First-principles data

Zr2TlGe2Te2 in I4/mmm by r²SCAN => heat of formation -0.8 eV per atom